## carbon-doped oxide (SiCOH) with one CH3 per Si (amorphous Si22C22O33H66 model), reaction Si-O + HF → Si-F + H-O of one molecule with one Si-O bond, at one 1.63 Å bond picked as typical, with the attacked Si bonded to 3 O and 1 C, and the leaving O to 2 Si at an angle of 148° to the bond
PBE0-D3(BJ) on r2SCAN+rVV10 geometries results
remark: not checked against measurements; the glass is a bond-switching model
reactant complex energy with respect to the isolated molecule and the empty glass: -0.31 eV